compound  symmetry  theory  result
GdMn3V4O12  R-3  r²SCAN+U  in-plane (ab) electron effective mass 2.6 mₑ; electron effective mass along the c axis 2.0 mₑ
MgZr₂Pd₂  P4/mbm, no. 127  DFT-r2SCAN  EFG tensor eigenvalue Vzz for Mg 1.08 ×10²¹ V/m²; EFG asymmetry parameter η at the Mg site 0.00; magnitude of the Mg quadrupole coupling constant 5.19 MHz; highest Mg NQR frequency 1.56 MHz; EFG tensor eigenvalue Vzz for Zr -5.41 ×10²¹ V/m²; EFG asymmetry parameter η at the Zr site 0.24